Zn2WO4 (C2/c, #15) / r2SCAN+U / ΔEf: -1.7 eV per atom
Bi2O2(SO4) (C2/c, #15), (10-1) slab / r²SCAN / ionization potential: 6.1 eV
RbSrAsO3 (P213) / GGA-PBEsol / volumetric mass density: 3.97 g/cc / energy relative to the most stable decomposition products: -17 meV per atom
Ga3W2Se7 (P-6, #174) / HSE06+D3 / computed band gap: 1.7 eV